Calculated properties

compound  symmetry  functional  strongest infrared line [cm-1]  strongest infrared line's intensity [km/mol]  total infrared intensity [km/mol]  highest polar longitudinal frequency [cm-1]
potassium vanadium fluoride (K5V3F14)  Cccm  r²SCAN+U and HSE06  490  776  5660  615